First-principles data

Crystal  Case  Functional  Remark  Result
bare InP(110) surface  etch step (*F)(*P)(*PF)2InF2 → the surface without it + InF3(g) (InF3 leaving; once the site has reacted with 3 F2), 1.47 nm² surface cell  rev-vdW-DF2//r2SCAN+rVV10  not checked against measurements; a lower path may exist; it's only for a move to another site; other bonds change too; the saddle may be that of another motion  overall barrier including desorption (largest rise from any state to a later one) 2.16 eV
hydroxylated α-cristobalite SiO2(101) (4.9 OH/nm², single silanols)  etch step (*O)SiF3 + HCl(g) + NH3(g) → *OH + NH3(g) + SiClF3(g) (HCl breaking the last Si-O back bond, with NH3 as the proton's relay; once the site has reacted with 2 HF), 1.63 nm² surface cell  rev-vdW-DF2//r2SCAN+rVV10  r2SCAN+rVV10 missed its lab check on barriers; a better way to the gas may need less; a higher saddle may lie on the way; a proton is already shared or passed in the adsorbed state; the saddle covers only a later part of the step  overall energy barrier (largest increase from any state to a subsequent one, including desorption) 2.41 eV
RuAl(110) with a terrace F coverage of 4.0 nm⁻²  etch step *RuF3 + *F → RuF4(g) (the Ru is an adatom, and takes F from the terrace), 1.00 nm² surface cell  r2SCAN+rVV10  not checked against measurements; r2SCAN+rVV10's magnetism here may be an artefact; the open-shell product is less sure  overall barrier including desorption (largest rise from any state to a later one) 5.73 eV
F diffusion from a deeper to a shallower site at Si/Ti-terminated Ti5Si3(0001)  10.4 fluorine adatoms per square nanometer (5 per cell), all left on the surface but the most weakly bound, which reaches its best buried site no deeper than 2.15 Å from its best site 2.15 to 4.3 Å down  BEEF-vdW on rescaled rev-vdW-DF2 geometries  not checked against measurements  overall barrier height excluding zero-point energy 0.99 eV